First-principles data

G0W0@ωB97X-D3(BJ)//ωB97X-D3(BJ) predicts that gaseous RuCl3Br (name: bromotrichlororuthenium) (remark: not checked against measurements; a ground state's spin is unsure) has a binding energy of the occupied level numbered 7 from the HOMO, degenerate sets counted once of 14.1 eV, a binding energy of the occupied level numbered 8 from the HOMO, degenerate sets counted once of 14.3 eV, a binding energy of the occupied level numbered 9 from the HOMO, degenerate sets counted once of 24.5 eV and a binding energy of the occupied level numbered 10 from the HOMO, degenerate sets counted once of 25.4 eV.
HISS predicts that Zn_Al defect near the interface between amorphous Al₂O₃ and the amorphous InGaZnO₄ beneath it (5-coordinated site (all O) in amorphous Al₂O₃, 4.9 Å away from interface 2) (remark: one site in one model; involves a charge at which the stack's own anions bond to each other; the same calculation in HSE06 missed its lab check) has an effective correlation energy U (negative for negative-U behavior), charge state 0 of 0.30 eV.
PBE0-D3(BJ) on r2SCAN+rVV10 geometries gives one He atom in glassy MgSiO₃ (lowest-energy site in one cell, centered 2.35 Å from the nearest atom of the pristine glass, shortest contact He–Mg 2.35 Å) (remark: not checked against measurements; a learned potential made the glass) an E(host + dissolved gas) − E(host) − E(free gas) of 0.03 eV.
TASK gives an O vacancy with added H near the interface of amorphous ZrO2 on amorphous Al2O3 (5.4 Å into the amorphous ZrO2 from interface 1) (remark: one site in one model; a metastable level in HSE06; the glass itself may hold the carrier; includes a wider rearrangement of the stack; its depth differs with its charge; the same calculation in HSE06 missed its lab check) a (+1/0) charge transition level above the VBM of amorphous ZrO₂ of 4.09 eV and a (0/-1) charge transition level above the VBM of amorphous ZrO₂ of 3.83 eV.
LC-ωPBE-D3(BJ)/SMD//B3LYP-D4 gives aqueous Si-O scission with H₃PO₄ as the etching species (Si(OH)₂F-OSiH₃ cluster for SiO₂) (associative pathway, 2 additional explicit waters, etchant concentration 1 mol/L) (remark: this method missed its lab check) a Gibbs free energy of the reactant complex relative to the separated reactants at 25 °C of 9.6 kJ mol⁻¹, a free energy of the Si–O bond-forming transition state TS1 relative to the isolated reactants at 25 °C of 32.7 kJ mol⁻¹, a Gibbs free energy of the first intermediate (adduct) relative to the separated reactants at 25 °C of 14.5 kJ mol⁻¹, a relative Gibbs energy of TS2 (hydrogen transfer, 25 °C, separated reactants as zero) of 50.1 kJ mol⁻¹, a Gibbs energy ΔG of the 2nd intermediate (addition complex) relative to the infinitely separated reactants at 25 °C of 50.8 kJ mol⁻¹ and a ΔG(separated reactants → product complex) at 25 °C of 28.1 kJ mol⁻¹.
binary-encounter-Bethe (BEB) theory on G0W0 levels//ωB97X-D3(BJ) predicts that gaseous SiH2(C2H4) (name: (ethylene)dihydridosilicon) (remark: not checked against measurements) has a total electron ionization cross section at 70 eV of 10.1 Å², a total electron ionization cross section at 100 eV of 9.55 Å², a total electron ionization cross section at 200 eV of 7.25 Å², a total electron ionization cross section at 500 eV of 4.11 Å² and a total electron ionization cross section at 1000 eV of 2.45 Å².
PBEsol on HSE06 geometries gives the La-vacancy pair (La_Zr–Va_O) in baddeleyite (zirconium(IV) oxide) (charge -2, spin 1/2, on the O site with 3 Zr at a mean 2.09 Å, about C1 symmetry, nucleus: Zr with 6 O at 2.16 to 2.46 Å, with the most spin) (remark: not checked against measurements) a quadrupole interaction constant eQV_zz/h for zirconium-91 of -36.3 MHz.
binary-encounter-Bethe (BEB) theory on G0W0 levels//ωB97X-D3(BJ) gives gaseous BCl2(dmp) (name: dichloro(3-dimethylaminopropyl)borane) (remark: not checked against measurements) a total electron ionization cross section at 10 eV of 0.00295 Å², a total electron ionization cross section at 12 eV of 0.847 Å², a total electron ionization cross section at 15 eV of 3.61 Å², a total electron ionization cross section at 20 eV of 9.33 Å², a total electron ionization cross section at 30 eV of 17.7 Å² and a total electron ionization cross section at 50 eV of 24.4 Å².
RPBE on rescaled r2SCAN geometries gives a free-standing 2.05 nm diameter [110] nanowire of Au (Fm-3m) (55 atoms per repeat) (remark: this method missed its lab check on elements' work functions) a Φ of 4.91 eV.
rev-vdW-DF2 predicts that CHOH on Rh(111) at an initial Cp coverage of 1.3 nm⁻² (slab area 1.57 × 10⁻¹⁴ cm² per cell) has a shortest C–Rh bond length between adsorbate and surface of 2.05 Å, a C–H bond length in the adsorbate of 1.11 Å, a C–O bond length in the adsorbate of 1.37 Å and an O–H bond length in the adsorbate of 0.99 Å.
r²SCAN gives the Ga-H pair (Ga_Si–Hᵢ) in zincblende Si₀.₅Ge₀.₅ (ordered compound, not a random alloy, M_tot(q = -1) = 1 μB, M_tot(q = -2) = 0 μB, q = -1 in a local, not global, energy minimum) (remark: one charge is never the lowest (negative U); the pair isn't bound at some charges; depends on the cell's size; such values missed their lab check) a Franck–Condon relaxation energy in charge state -1 after a vertical transition from charge state -2 of 0.05 eV, a dimensionless Huang–Rhys coupling constant S for the defect relaxing in charge state -1 from its charge -2 geometry of 3.1, an effective vibrational energy ħΩ of the charge -1 state along the -1/-2 configuration coordinate of 17 meV, a Franck–Condon relaxation energy in charge state -2 after a vertical transition from charge state -1 of 0.08 eV, a dimensionless Huang–Rhys coupling constant S for the defect relaxing in charge state -2 from its charge -1 geometry of 4.1 and an effective vibrational energy ħΩ of the charge -2 state along the -1/-2 configuration coordinate of 20 meV.
r2SCAN-D4//ωB97X-D3(BJ) gives the gas-phase abstraction Mo((CH3)3CN)2Cl2 + H → Mo((CH3)3CN)2Cl + HCl (remark: the same calculation in ωB97M-V missed its lab check on activation energies; the saddle lies below the separated products) an activation enthalpy ΔH‡ at 298 K for the doublet pathway from isolated reactants of -23.0 kJ mol⁻¹.
HSE06 gives an unsaturated Ga bond with As_2O back-bonds near the interface of Al₂O₃ on cation-terminated In₀.₅Ga₀.₅As(001) (0.5 Å into the In0.5Ga0.5As from interface 2, the lower cation-terminated (001) face of In0.5Ga0.5As against Al2O3, total charge 0, reaction: Ga-F + H2O → Ga-OH + HF) (remark: one path at one site in one model; an end point may not be fully relaxed; the path dips below its end; not checked against measurements) a final-state energy relative to the isolated neutral passivated site and gas-phase H₂O of 0.24 eV.
r²SCAN predicts that an O atom (bonded to 4 Ga; 3.82 Å from the defect) at interstitial H (charge +1; as a hydroxyl; nearest metals Ga at 2.4 Å, Ga at 2.5 Å, Ga at 2.8 Å, Ga at 3.0 Å and Ga at 3.1 Å) in non-crystalline Ga₂O₃ (remark: such values missed their lab check; a learned potential made the glass; includes a lasting rearrangement of the glass) has a ¹⁷O quadrupolar coupling constant C_Q of -3.63 MHz and an electric field gradient asymmetry parameter of 0.62.
ωB97M-V//r2SCAN+rVV10 gives the reaction Be (adatom) + Ga (top layer) → Be (top layer) + Ga (adatom) (an adatom's exchange into the top layer) on clean (110)-oriented GaP surface (slab model with a 1.25 nm² lateral cell) (remark: not checked against measurements) a net energy change on reaction, ΔE of -1.31 eV.
rev-vdW-DF2 predicts that the elementary step HCl* → Cl* + H* on the Si-terminated Mo₃Si(110) surface bearing 8.9 pre-adsorbed Cl per nm² (slab area 1.35 × 10⁻¹⁴ cm² per cell) (remark: not checked against measurements; the layer rearranges into a higher form than its reference, and a lower one may exist) has a reaction energy with each species adsorbed separately of 0.10 eV.